First-principles data

hydroxylated (101) surface of α-cristobalite SiO2, 4.9 OH nm⁻², all single silanols, reaction O-SiH2(NEt2)* + O3 → O-SiH2(NEtCHMe-OOOH)* (oxidant's insertion; following O-H* + SiH2(NEt2)2 → O-SiH2(NEt2)* + HNEt2; the grafted Si is bonded to one O of the surface), A = 1.63 nm² per surface cell
functional: transition-state theory on rev-vdW-DF2//r²SCAN+rVV10
remark: not checked against measurements; one determinant describes ozone poorly; other bonds change too
log₁₀ of the rate of crossing the barrier from the gas, per free site, in s⁻¹, at p = 1 Torr and T = 200 °C: 4.7
log₁₀ of the rate of crossing the barrier from the gas, per free site, in s⁻¹, at p = 1 Torr and T = 300 °C: 4.1
log₁₀ of the rate of crossing the barrier from the gas, per free site, in s⁻¹, at p = 1 Torr and T = 400 °C: 3.7